DFT results

- single-crystal palladium with (100) surface orientation: DFT-PBEsol d-band centre of top-layer Pd with respect to E_F -1.73 eV